Q: What does r²SCAN give for tetragonal HfTiSn2 intermetallic (space group P4/mmm) (using the HfTiAl2 cell parameters)?
A: The mean nearest-neighbor separation is 2.896 Å and the Sn-site bond length averaged over the 12 nearest neighbours is 2.906 Å.

Task: estimate the r²SCAN result for Cd2SnO4 (space group Imma) (on the lattice of Mg2SnO4).
Answer: mean nearest-neighbor separation 2.010 Å and average distance from the Cd site to the atoms in its nearest-neighbour shell 2.104 Å

Task: estimate the r²SCAN result for orthorhombic vanadium tungsten silicide (V3WSi2) (space group Fmm2) (using the Ta3WSi2 cell parameters).
Answer: mean nearest-neighbor separation 2.578 Å and V-site bond length averaged over the 15 nearest neighbours 2.988 Å

Task: estimate the r²SCAN result for monoclinic WNb5 intermetallic (space group C2/m) (using the WMo5 cell parameters).
Answer: mean nearest-neighbor separation 2.718 Å and Nb-site bond length averaged over the 8 nearest neighbours 2.733 Å

Q: What does r²SCAN give for orthorhombic magnesium cadmium oxide (Mg3CdO4) (space group Imm2) (using the Mg3ZnO4 cell parameters)?
A: The mean nearest-neighbor separation is 1.977 Å and the Cd-site bond length averaged over the 5 nearest neighbours is 2.152 Å.

Q: What does PBEsol give for NbTa3 (space group P4/mmm) (on the lattice of NbMo3)?
A: The mean nearest-neighbor separation is 2.738 Å and the Ta-site bond length averaged over the 8 nearest neighbours is 2.738 Å.

Task: estimate the r²SCAN result for hexagonal VCrIr3Ni3 intermetallic (space group P-6m2).
Answer: mean nearest-neighbor separation 2.564 Å, unit-cell parameter a 5.310 Å, length of lattice vector c 4.122 Å and Ni-site bond length averaged over the 12 nearest neighbours 2.610 Å

Task: estimate the r²SCAN result for hexagonal gallium(III) arsenide (space group P63mc) (using the InAs cell parameters).
Answer: mean nearest-neighbor separation 2.641 Å and Ga-site bond length averaged over the 4 nearest neighbours 2.646 Å